Task: estimate the HSE06 result for LiMnSb (space group #129) (remark: not the ground state).
Answer: calculated band gap E_g 0.0 eV

Q: What does PBEsol+DMFT give for VAu2 (space group #71) (remark: not the ground state)?
A: The calculated band gap E_g is 0.0 eV.

Q: What does PBEsol give for PbHgS2 (space group P3m1)?
A: The calculated band gap E_g is 0.7 eV.

Q: What does PBEsol+DMFT give for V3CP (space group #63)?
A: The calculated band gap E_g is 0.0 eV.